Calculated properties

cubic C [Fd$\bar{3}$m, no. 227], Be–vacancy pair (Be$_\text{C}$–V$_\text{C}$), net spin 2 μB at charge -2 and 1 μB at charge -3 by HISS (remark: an unsure charge correction; such values missed their lab check) -> relaxation energy in charge state -2, from the equilibrium geometry of charge state -3 0.20 eV, mean number of phonons emitted (Huang–Rhys factor) on relaxing in charge state -2 from the charge -3 geometry 3.0, 1D effective phonon energy ħΩ, charge -2, -2/-3 CCD 66 meV, relaxation energy in charge state -3, from the equilibrium geometry of charge state -2 0.19 eV, mean number of phonons emitted (Huang–Rhys factor) on relaxing in charge state -3 from the charge -2 geometry 3.0, 1D effective phonon energy ħΩ, charge -3, -2/-3 CCD 62 meV
the gas-phase reaction Ru(C2H5)Cp(CO)2 + SiH(OSiH3)3 → RuH(C2H5)(CO)2 + Si(OSiH3)3(cyclo[CHCHCHCHCH]), second reactant: a molecular model of a hydride; surface modeled: silica by transition-state theory with Eckart tunneling on PW6B95-D3(BJ)//ωB97X-D3(BJ) (remark: not checked against measurements) -> log₁₀[k$_∞$(100 °C)/(cm³ molec⁻¹ s⁻¹)] -42.4, log₁₀[k$_∞$(200 °C)/(cm³ molec⁻¹ s⁻¹)] -37.0, log₁₀[k$_∞$(300 °C)/(cm³ molec⁻¹ s⁻¹)] -33.5, log₁₀[k$_∞$(400 °C)/(cm³ molec⁻¹ s⁻¹)] -30.9
AlH(CH$_3$)$_2$* → AlH(CH$_3$)* + CH$_3$* step on a mixed Al/Sc-terminated Al$_3$Sc(111) slab carrying 4.3 co-adsorbed N(CH$_3$)$_2$ per nm², 1.16 nm² cell by rev-vdW-DF2 (remark: this method missed its lab check on clean surfaces' barriers; the barrier may be far too high, as the path may not begin at the reactant's lowest pose; the surface itself rearranges) -> activation energy (E$_a$) relative to the adsorbed reactant state 1.39 eV, apparent activation energy relative to the gas-phase reactant -0.16 eV
S substituting for Mo at the coincidence interface of tetragonal MoSi2(110) with N-terminated WC-type TaN(0001), one solute atom per 0.71 nm², matched at 4:9 surface cells, rotated by 0.1°, TaN strained by 2.8% and 2.5% by RPBE (remark: the same calculation in r2SCAN missed its lab check; an idealized interface, with no sites tried inside the TaN; the fracture surfaces are metastable) -> Rice-Wang change in work of separation per solute atom, solute on the TaN fracture surface (negative if embrittling) -3.06 eV
beta-Ga2O3 [C2/m], In on Ga's site next to Mg on Ga's site, charge +1, spin 1, on the Ga site with 6 O at a mean 2.00 Å and the Ga site with 6 O at a mean 2.00 Å, about C1 symmetry, nucleus: In with 6 O at 2.07 to 2.20 Å, part of the defect, 3.66 Å from the atom with the most spin by DD-PBE0 on HSE06 geometries -> C$_Q$(¹¹⁵In) 117 MHz, atomic spin population (Voronoi partitioning) 0.000 electrons
cubic ordered Ga$_{0.25}$Al$_{0.75}$P [P$\bar{4}$3m, no. 215], As replacing Ga (As$_\text{Ga}$), an ordered alloy, with the pure elements as reservoirs by rev-vdW-DF2 with HSE06 band edges (remark: not checked against measurements) -> formation energy ΔE$_f$ with the Fermi level at the center of the bandgap 2.24 eV, lowest-formation-energy charge state at midgap 1 e
P [Cmce], black-phosphorus-type structure, axes a < c < b, in tension along [010], other stresses relaxed by r²SCAN+rVV10 (remark: not checked against measurements; in r2SCAN+rVV10 an instability sets in before the peak) -> ε$_{eng}$ at peak tensile stress 12.5 %
amorphous SiO$_2$ surface with an OH density of 4.1 nm⁻², reaction O-H* + O-POCl2* → (O)2POCl* + HCl (later ligand exchange; following O-H* + POCl3 → O-POCl2* + HCl; the grafted P is bonded to one O of the surface), 1.45 nm² cell by transition-state theory on rev-vdW-DF2//r²SCAN+rVV10 (remark: r2SCAN+rVV10 missed its lab check on barriers; one patch of a glass that a learned potential made) -> log10 of the rate constant in s⁻¹ at 100 °C -11.5, log10 of the rate constant in s⁻¹ at 200 °C -6.6, log10 of the rate constant in s⁻¹ at 300 °C -3.4, log10 of the rate constant in s⁻¹ at 400 °C -1.2
amorphous In-Ga-O with In:Ga = 2:1, O atom (bonded to 1 In and 2 Ga; 2.93 Å from the defect) at an O vacancy with one H 4.4 Å away (charge +1; as H on metal; the missing O was bonded to 1 In and 2 Ga; the metals nearest to the vacant site are Ga at 2.1 Å, Ga at 2.5 Å, In at 2.7 Å, In at 3.1 Å and Ga at 3.2 Å) by LAK on r²SCAN geometries (remark: such values missed their lab check; a learned potential made the glass) -> ¹⁷O NMR quadrupolar coupling parameter C_Q 6.51 MHz
amorphous mixed oxide of indium, gallium and zinc in the atomic proportions 1:4:1, H atom (neighbours Zn at 1.67 Å (which has 3 O), Zn at 1.71 Å (3 O); nearest O at 2.62 and 2.64 Å) at an O vacancy holding two H (charge +2; as one H on metal and a hydroxyl; the missing O was bonded to 1 In, 1 Ga and 2 Zn; nearest metals Zn at 1.9 Å, Zn at 2.0 Å, Ga at 2.2 Å, In at 2.4 Å and Ga at 3.5 Å) by HSE06 on r²SCAN geometries (remark: such values missed their lab check, which had only other elements; a learned potential made the glass; the structure isn't a minimum in HSE06) -> electric quadrupole coupling constant C_Q of the ²H nucleus -0.043 MHz, η (EFG) 0.64
α-Al$_2$O$_3$, Ca–vacancy complex (Ca$_\text{Al}$–V$_\text{O}$), charge +2, spin 1/2, about C1 symmetry, nucleus: O with 4 Al at 1.86 to 2.00 Å, 2.61 Å from the atom with the most spin by r²SCAN on HSE06 geometries -> eQV_zz/h at the ¹⁷O nucleus 2.21 MHz, atomic spin population (Voronoi partitioning) 0.033 electrons
Ru(0001) surface with a (2×2) overlayer of O in hcp hollows at 0.25 ML coverage, band of the Mo-O stretch of O bonded to Mo (one mode per cell) at the reacting site after the step MoO2Cl2 → MoO2Cl* + Cl*, 1.0 nm² cell by r²SCAN+rVV10 (remark: the product may have lower forms) -> mean bond distance of the stretching bonds 1.690 Å, k$_∥$ (Cartesian, interatomic, along the bond) 46.6 eV/Å²
Hf$_{0.5}$Zr$_{0.5}$O$_2$, tetragonal, S.G. P42/nmc, N on 3.12% of anion sites, compensating O vacancies on 1.56% of O sites, clamped to the polar phase's (111) plane at -2% biaxial strain, in its own lowest orientation, one quasi-random Hf16Zr16O61N2 cell by r²SCAN+rVV10 -> volume per cation site 33.08 Å³, mean biaxial stress (tension positive) -2.8 GPa
cubic TiC [Fm$\bar{3}$m, no. 225], bound F–vacancy pair, with the vacancy on the C site, by DFT (r2SCAN) (remark: not checked against measurements) -> log₁₀ c$_v$ for 50% F trapping at 100 °C (c$_v$ in vacancies per host atom) -50.0, log₁₀ c$_v$ for 50% F trapping at 400 °C (c$_v$ in vacancies per host atom) -27.5, log₁₀ c$_v$ for 50% F trapping at 800 °C (c$_v$ in vacancies per host atom) -17.0
bare Si$_{0.5}$Ge$_{0.5}$(100) slab with surface dimers buckled in a p(2 × 2) pattern, O atom (bonded to H and C) of intact adsorbed HCOOH, coverage 0.82 per nm² by r²SCAN ΔSCF on r²SCAN+rVV10 geometries (remark: not checked against measurements; one random arrangement of the alloy; less sure, as electrons probably drifted into a level that the hole pulls down) -> XPS chemical shift of O 1s vs. O bonded to H and C in the free HCOOH molecule -1.87 eV, final-state (screening) part of the O 1s shift relative to O bonded to H and C in gaseous HCOOH -3.43 eV
bare HfO$_2$($\bar{1}$11) (monoclinic), reaction BCl3 → BCl2* + Cl* (dissociative adsorption), 1.31 nm² cell by r²SCAN+rVV10 -> change in the outward cell dipole on forming the adsorbed products, relative to the surface before the step -0.35 e Å
amorphous In-Ga-Zn oxide (In:Ga:Zn = 1:1:2), In atom (neighbours O at 2.06, 2.12, 2.14 and 2.37 Å; nearest metal Zn at 2.80 Å; 1.93 Å from the defect) with the most spin in its sphere at an O vacancy with one H 3.1 Å away (charge 0; as H on metal; the missing O was bonded to 2 Ga and 1 Zn; the metals nearest to the vacant site are In at 1.9 Å, Zn at 2.2 Å, Ga at 2.7 Å, In at 3.0 Å and Ga at 3.1 Å) by LAK on r²SCAN geometries (remark: not checked against measurements; a learned potential made the glass; it may ionize in a larger cell; the isotropic part lacks core polarization; this form is never the stable one in HSE06) -> ¹¹⁵In isotropic hyperfine coupling constant 4163 MHz, ¹¹⁵In HFCC (smallest-magnitude principal component) 4076 MHz, ¹¹⁵In hyperfine coupling tensor principal component (intermediate in magnitude) 4083 MHz, ¹¹⁵In hyperfine coupling tensor principal component (largest in magnitude) 4331 MHz
6-layer WSe$_2$ stack with AbA CaC AbA BcB CaC AbA stacking, sites lettered from the bottom, anions in capitals by HSE06 on r²SCAN+rVV10 geometries (remark: not checked against measurements) -> valence band maximum at the Γ point with respect to the top-surface vacuum level -5.313 eV, layer-projected weight of the valence band maximum (VBM) on layer 1 from the bottom 0.00 %, layer-projected weight of the valence band maximum (VBM) on layer 2 from the bottom 2 %, layer-projected weight of the valence band maximum (VBM) on layer 3 from the bottom 11 %, layer-projected weight of the valence band maximum (VBM) on layer 4 from the bottom 31 %, layer-projected weight of the valence band maximum (VBM) on layer 5 from the bottom 41 %
aqueous reaction H14N6Si4 (SMILES N[Si]1(N)N[SiH2]N[SiH2]N[SiH2]N1) + H3PO4 → Si(NH2)2(OP(O)(OH)2)(NHSiH2NHSiH2NHSiH2NH2), undissociated molecules at 1 mol/L in pure water, no explicit solvent by LC-ωPBE-D3(BJ)/SMD//B3LYP-D4 (remark: checked against only a few measurements) -> Gibbs free energy of reaction at 25 °C -60.9 kJ mol⁻¹
IrCp(CO)2/HCOOH thermal ALD process for Ir on Ir(100), doses: 10 Pa for 2 s then 100 Pa for 10 s, with 5 s purges by a mean-field microkinetic model on optB88-vdW//rev-vdW-DF2 (worse than guessing on published processes) (remark: this model missed its lab check; the precursor already loosens a ligand as it lands; the model has no sink for the precursor's carbon, so any that stays limits growth; no growth of Ir, with solid C favoured; that may be false, as this functional puts deposition too far uphill) -> net Ir GPC at 100 °C 0.00 atoms/nm², net Ir GPC at 200 °C 0.00 atoms/nm², net Ir GPC at 300 °C 0.00 atoms/nm²
clean Cu(100), C atom (bonded to O and 2 C, and to Cu of the surface; C-O 1.32 Å, C-C 1.39 to 1.52 Å, C-surface Cu 2.28 Å) of intact adsorbed hexafluoroacetylacetone (enol), coverage 0.99 per nm² by RPBE ΔSCF on r²SCAN+rVV10 geometries (remark: not checked against measurements) -> core-level C 1s binding-energy shift (relative to C bonded to O and 2 C in gaseous Hhfac, 1.23, 1.43 and 1.54 Å from its heavy neighbours, after adding the adsorbate-free surface's work function) -4.08 eV
free-standing (111) slab of polar orthorhombic (Pca21) HfO$_2$ with 6 cation layers, polar axis c, 1×2 cell, with 2 × (OH⁻ added on the positive face and H⁺ added on the negative face), doped with 2 La for Hf and 1 O vacancy per 90 Å² cell, dopants in the middle layers by PBEsol on r²SCAN+rVV10 geometries (remark: not checked against measurements) -> solution energy (hexagonal La$_2$O$_3$ consumed, monoclinic HfO$_2$ formed) 0.616 eV per La
a single Sn adatom on Re(0001) by r²SCAN+rVV10 (remark: this method missed its lab check on barriers) -> minimum activation energy for surface diffusion by hopping 0.138 eV
sinoite (Si$_2$N$_2$O), O antisite on the N site (O$_\text{N}$), net spin 0 μB at charge -1 and 1 μB at charge -2, in a metastable form at charge -1 by HISS + one-dimensional multiphonon theory with HSE06 coupling (remark: one charge is never the lowest (negative U); such values missed their lab check badly, and real capture can be far faster) -> direct non-radiative multiphonon capture cross-section for electrons at 300 K, defect initially in charge state -1 5.3e-22 cm²